Calculated properties

[SCAN+rVV10] Li₂BaCaP₂ [P3̄m1], (112̄0) face, 4.4-Å-thick slab (remark: doubtful: it includes the strain energy of another functional's geometry): surface energy γ = 0.81 J m⁻²
[GGA-PBEsol] LiBaNb₂O₆ [P4/mmm]: DOS within ~0.4 eV of EF = 0.172 states/eV per atom
[N12] In₄NP₃ [Pmm2], neutral antisite nitrogen on the phosphorus sublattice (site 2 of 2), 32-atom host supercell, chemical potentials taken from the elemental phases (remark: doubtful: it includes the strain energy of another functional's geometry): energy of formation = 1.74 eV
[PBEsol+D3] N₅S₅Cl [C2/c], chlorine-site selenium, on 1 of 4 sublattice sites: total magnetization of the cell = 1 μ_B, maximum local spin moment = 0.640 μ_B